First-principles data

Task: estimate the HSE12 result for zirconium nickel sulfide (ZrNi4S4) [I-42m, #121].
Answer: theoretical band gap 0.00 eV

Q: What does r2SCAN+rVV10 give for chromium indium silicide (Cr6InSi) [Pm-3, #200] (-1% equibiaxial strain in (001))?
A: The theoretical band gap is 0.00 eV.

Q: What does WC give for In3Ga2AsSb4 [R3m, #160] (+0.5% equibiaxial strain in (0001))?
A: The theoretical band gap is 0.00 eV.

Task: estimate the DD-PBE0 result for CTe2 [Pbcn, #60] (-2.4% equibiaxial strain in (001)).
Answer: theoretical band gap 1.54 eV

Task: estimate the evGW@r2SCAN result for magnesium beryllium manganese telluride (MgBeMn2Te4) [Cm, #8].
Answer: theoretical band gap 3.33 eV

Q: What does r2SCAN+rVV10 give for Sb2Ga2S3Te3 [R3m, #160]?
A: The theoretical band gap is 0.00 eV.

Q: What does GGA-PBEsol give for MnCoPd2Cu8 [I4mm] (on the lattice of MnCoPd2Ni8)?
A: The theoretical band gap is 0.00 eV.

Q: What does HSE06 hybrid DFT give for Sr2Fe2BiAsN [Cm]?
A: The theoretical band gap is 0.00 eV.